{"formula": "InGaZnO4 (amorphous, initially clean) + 12.0 H(ads) per nm²", "case": "1.16 nm² cell", "xc": "r2SCAN+rVV10", "remark": "a rebuilt layer, which a real surface needn't reach; from a provisional projection; one patch of a glass that a learned potential made", "mean ICOHP of the intact back bonds to Ga, Zn before the modification (surface O bonded to 1 H of the added atoms) [eV]": -5.20, "mean ICOHP of the intact back bonds to Ga, Zn after the modification (surface O bonded to 1 H of the added atoms) [eV]": -4.24}